DFT results

According to LDA, a sheet of RuOCl2 (Immm) (2 layers) has a workfunction of 5.93 eV. At the HSE06 level, a sheet of InTaS2Se2 (Pm) (3 layers) (remark: doubtful) shows a valence band maximum below the vacuum level of 6.02 eV.